First-principles data

Nb3N2 in R-3c, neutral interstitial hydrogen, 40-atom cell
functional: r²SCAN
electronic density of states near the Fermi level (within about 0.4 eV): 0.440 states/eV per atom

Sr2CN2F2 in P-3m1, (10-11) surface, 9.6 Å film
functional: HISS
calculated min. direct gap: 4.990 eV

Pb6SSe3Te2 in Pmm2
functional: GW (G0W0@r2SCAN)
calculated largest Eg near the Fermi energy: 0.649 eV
calculated energy gap between occupied and unoccupied states: 0.649 eV

TaNbRu4Co2 in Pmm2, Pb substituting for Ta, 1 in 4
functional: GGA-PBEsol
electronic density of states near the Fermi level (within about 0.4 eV): 1.157 states/eV per atom

RbAu2PSe4 in I222
functional: HISS
electron band mass: 0.64 m_0

Fe4Pt5 in I4/mmm, neutral missing platinum atom (next to 6 Fe and 6 Pt), 27-atom cell
functional: PBEsol+DMFT
largest long-lived d-shell local moment in the paramagnetic state: 2.822 μB
largest instantaneous d-shell moment m_inst: 2.984 μB

Sr2CaRuO6 in Fm-3m
functional: DFT-LDA
remark: not the ground state; doubtful
formation energy per atom: -2.6 eV/atom

Cs4BeP2 in R-3m, (11-20) surface, 6.0 Å film
functional: HSE
ionization energy: 1.8 eV